Simulation summary

Formula & Space group & System & Theory & Remark & Result \\
\hline
TiBi$_{4}$ & C2/c, No. 15 & - & GGA-PBEsol & doubtful: it relaxed to a cell whose proportions differ from the given one's by over 8% & D(E) averaged from about 0.2 eV below to about 0.2 eV above E$_{F}$ 0.654 states/eV per atom \\
Ga2Al4P3Sb3 & P-4m2 & neutral Al vacancy (site 2 of 2), 24-atom cell, from the pure elements & SevenNet-l3i5 (machine-learned potential) & - & formation energy 2.23 eV \\